Calculated properties

delafossite LaCuO₂; r²SCAN+D3; highest Γ phonon frequency (with NAC) 708 cm^-1